Calculated properties

(110) face of In0.5Ga0.5As with no preadsorbed species, etch step *GaCl2 + HCl(g) → *GaCl2-Cl + H (on 1 As), where Cl is shared with Ga (HCl splitting its H-Cl bond; once the site has reacted with 2 HCl), 1.46 nm² cell | r²SCAN+rVV10 (remark: the alloy is an ordered stand-in; the molecule first splits at other atoms; the reference surface relaxed to a lower form; the saddle covers only a later part of the step; the site starts with other ligands than the equation's) | Ga-Cl distance at the transition state (a bond that the reaction forms) 3.05 Å | chlorine–hydrogen separation in the transition state for the bond that breaks 3.14 Å